MACE-MPA-0 (machine-learned potential) gives Zn₃PdRh₂ (P4/mmm) an incompressibility of 149 GPa. PBEsol predicts that NbHfYO₆ (P-31c) has an incompressibility of 157 GPa.